Simulation summary

PBEsol on HSE06 geometries run on monoclinic zirconia (P21/c, #14), Ca atom occupying a Zr lattice site neighboring a C atom occupying an O lattice site, charge -1, spin 1/2, on the O site with 3 Zr at a mean 2.09 Å, about C1 symmetry, nucleus: Zr with 6 O at 2.05 to 2.31 Å and 1 C at 2.25 Å, 2.25 Å from the atom with the most spin (remark: the isotropic part lacks core polarization) finished: axial ⁹¹Zr hyperfine coupling b (A∥ = a + 2b) = -1.83 MHz